DFT results

solid Sn(Me)Cl3, molecular crystal, space group Pna21 by rev-vdW-DF2 (remark: this method missed its lab check on differences between like compounds) => ΔE_ZPE (gas minus crystal) -2.8 kJ mol⁻¹
dissociation step *CHCHC → *CHC + *CH on I/Rh(111) with 4.0 I atoms per nm² already on the surface, in-plane cell area 1.01 nm² by rev-vdW-DF2 (remark: this method missed its lab check on clean surfaces' barriers) => forward barrier Ea,fwd, referenced to the adsorbed reactant 1.22 eV, ETS − E(separately adsorbed products) 0.91 eV, transition-state energy relative to that on the clean surface, both referenced to the gas phase 0.67 eV
amorphous SiO2 with 4.1 OH per 100 Å² of surface, bis(ethylcyclopentadienyl)ruthenium adsorbed on a full inhibitor layer of trimethoxy(phenyl)silane (bound by SiPh(OMe)3 + H* → SiC8H11O2* + CH4O; 2.1 per nm²), less one molecule per cell,, A = 1.45 nm² per cell by transition-state theory on r2SCAN+rVV10 (remark: not checked against measurements; one patch of a glass that a learned potential made; the reference layer relaxed to a lower form; the slab has a lower form; with estimated vibrations) => molecular desorption activation energy from the local Arrhenius slope at 250 °C 0.84 eV, log10 A (s⁻¹), molecular desorption, 250 °C 18.2, log10(k_des/s⁻¹) for molecular desorption at 150 °C 8.2, log10(k_des/s⁻¹) for molecular desorption at 250 °C 10.2, log10(k_des/s⁻¹) for molecular desorption at 350 °C 11.4
diamond cubic Si, Hf at a substitutional site (HfSi), neutral charge state, relaxed off-site Hf, defect density 1e20 cm^-3 by r2SCAN + T-matrix and Boltzmann transport (remark: this method missed its lab check) => lattice thermal conductivity reduction at 300 K 75 %, 1/κ_defective − 1/κ_pristine at 300 K 18 m K/kW
gas-phase electron-impact dissociative ionization CFCl2 + e⁻ → F⁺ + CCl2 + 2e⁻ by PBE0-D3(BJ)//ωB97X-D3(BJ) (remark: not checked against measurements) => thermodynamic energy threshold E_thr at 0 K 21.77 eV
a-In-Ga-O (cation ratio In:Ga = 1:1), 36 Ga atoms, pristine, quenched model 3 by LAK on r2SCAN geometries (remark: such values missed their lab check; a learned potential made the glass) => mean absolute ⁷¹Ga NQCC (C_Q) over all Ga nuclei 15.7 MHz, ⟨abs(C_Q)⟩ of ⁷¹Ga over the 23 sites with 4 Ga–O bonds each 14.9 MHz, ⟨abs(C_Q)⟩ of ⁷¹Ga over the 11 sites with 5 Ga–O bonds each 16.0 MHz
rock salt MgO, Cr-for-Mg substitution (CrMg), net charge: +1, number of unpaired electrons: 3 by DFT-PBEsol => Cr–O distance to the 6 nearest O neighbors 2.03 angstrom, radial force constant kr between Cr and each of its 6 nearest O neighbours 3.8 eV/Å²
gas-phase reaction CH2NH → HCN + H2 by RPBE//PBE0-D3(BJ) (remark: not checked against measurements) => enthalpy of reaction at 298 K 43.8 kJ mol⁻¹
skutterudite-type NiP3, at the r2SCAN equilibrium geometry by r2SCAN + Boltzmann transport with a constant mean free path (remark: this method missed its lab check; the bands' parts of the mean Hall coefficient nearly cancel, so unequal scattering could change even its sign) => low-field ordinary Hall constant at 295 K (positive if hole-like) 1.84 ×10⁻¹⁰ m³/C
aqueous reaction Si(OH)3-NH2 + OH⁻ (Si–N scission, SiN_x cluster model), 4 extra explicit H2O, [etchant] = 1 M, associative pathway by PBE0-D3(BJ)/SMD//B3LYP-D4 (remark: this method missed its lab check; in ωB97M-V/SMD it lies below a neighboring minimum, so is no barrier from that side) => Gibbs free energy of TS3 (H transfer) relative to the separated reactants at 25 °C -1.2 kJ mol⁻¹
hydroxylated m-ZrO2(-111), bridging OH coverage 4.5 nm⁻², reaction Ru(tmm)(CO)3 → Ru(tmm)(CO)2* + CO (Ru(tmm)(CO)3 = tricarbonyl(trimethylenemethane)ruthenium) at a full inhibitor layer of bis(dimethylamino)dimethylsilane (bound by SiMe2(NMe2)2 + H* → SiC4H12N* + C2H7N; 2.3 per nm²), 1.33 nm² slab cell, gas phase at 10 Pa by transition-state theory on optB88-vdW//r2SCAN+rVV10 (remark: not checked against measurements; from a constrained structure, not a true saddle; the final products' energy is unknown; the reference layer relaxed to a lower form; with estimated vibrations) => log₁₀ of the net reaction rate per surface site (s⁻¹) at 150 °C, side reactions ignored -65.3, log₁₀ of the net reaction rate per surface site (s⁻¹) at 250 °C, side reactions ignored -53.0, log₁₀ of the net reaction rate per surface site (s⁻¹) at 350 °C, side reactions ignored -44.6
C [Fd-3m], interstitial Ar (Ar_i) by DD-RSH-CAM (remark: the carriers may be the host's own; a lower state may be missing; this method missed its lab check on levels) => zero-phonon energy for electron capture at a centre of charge +1 3.99 eV, relaxation energy E_rel (electron capture, initial charge +1) 0.18 eV, avg. phonon energy (e⁻ capture at q = +1) 125 meV, lower-bound Huang-Rhys factor for capture of an electron by the defect with charge +1 1.4, classical nonradiative multiphonon (NMP) barrier for electron capture in charge state +1 20.34 eV, peak photon energy emitted if electron capture by the +1 charge state is radiative 3.81 eV